Calculated properties

We ran vdW-DF3-opt2 on MgGaCl3 (R-3) and found that its net magnetic moment μ is 0.00 μB per atom.

When TeICl (P2₁/m, No. 11) is calculated with optB86b-vdW, the net magnetic moment μ is 0.00 μB per atom.

We ran HSE06 on chalcopyrite NaPN2 (I-42d) and found that its net magnetic moment μ is 0.00 μB per atom.

We ran r²SCAN on SrRhSi (Pnma) and found that its net magnetic moment μ is 0.00 μB per atom.

We ran r²SCAN on LiAuS (Fddd, No. 70) and found that its net magnetic moment μ is 0.00 μB per atom.

When TlAgF₂ (Pmmn, No. 59) is calculated with r²SCAN, the net magnetic moment μ is 0.00 μB per atom.

When La₃Al₁₁ (Immm, No. 71) is calculated with r2SCAN+rVV10, the net magnetic moment μ is 0.00 μB per atom.

When ThGeSb (P4/nmm, No. 129) is calculated with r²SCAN, the net magnetic moment μ is 0.00 μB per atom.